First-principles data

AlN(0001), with three F for every four top Al atoms, surface Al atom (bonded to 3 N, and to Cl of the adsorbate; 1.8 Å below the adsorbate-free surface's top heavy atom) beside intact adsorbed AlMe2Cl, coverage 1.00 per nm²; r2SCAN ΔSCF on r2SCAN+rVV10 geometries (remark: its lab check passed, but had no case like this; the slab has an unscreened polarization field; the slab's own field lowers the top's lines by roughly 0.55 eV against the substrate's; its calibration, in a metal, may not carry over; at best metastable, as a reacted form is lower; a bond of the surface opens); core-level Al 2p3/2 binding energy (from the vacuum level of the adsorbate-free surface, calibrated to one measured line): 80.38 eV
amorphous In2O3, O atom (neighbours In at 2.10 Å (which has 6 O), In at 2.24 Å (6 O), In at 2.31 Å (6 O), In at 2.31 Å (6 O)), defect-free, quenched sample 5, 1 eV broadening, energy scale calibrated to ZnO's measured peak; r2SCAN with half a core hole (remark: such values missed their lab check; a learned potential made the glass); onset of the O K-edge absorption (where the cross-section reaches 0.25 Mb): 531.42 eV; centroid of the O K-edge absorption (over 528 to 548 eV): 538.17 eV; peak energy of the O K-edge absorption (1st of 2 peaks): 533.6 eV; peak energy of the O K-edge absorption (2nd of 2 peaks): 537.6 eV
BHOC(CH$_3$)(CHC(CH$_3$)(O)) on Ir(100); rev-vdW-DF2 (remark: this method missed its lab check); formation energy (against BH3(g), H2O(g), CH4(g) and H2(g)): 1.31 eV
clean monoclinic ZrO$_2$($\bar{1}$11) surface, O atom (bonded to C, and to Zr of the surface; O-C 1.27 Å, O-surface Zr 2.20 Å) of intact adsorbed W(CO)6, surface coverage 0.75 nm⁻²; r2SCAN+rVV10; height above the adsorbate-free surface's top heavy atom: 1.3 Å